Calculations on C substituting for P (C_P) (next to 2 Ga and 2 In) in In4GaAlP6 (Pm, No. 6) (site fraction 1/12) with GGA-PBE yield an a-axis lattice constant of 7.014 Å, a b-axis length of 4.025 Å, a lattice parameter c of 9.984 Å, an average bond length at the dopant site (4 nearest neighbors) of 2.169 Å and a ΔV/V (per-atom volumes) of -3.889 %.
Calculations on ZrTa2C3 (P-3m1, No. 164) with r2SCAN+SOC (remark: doubtful: it includes the strain energy of another functional's geometry) yield an E_f of -0.88 eV per atom.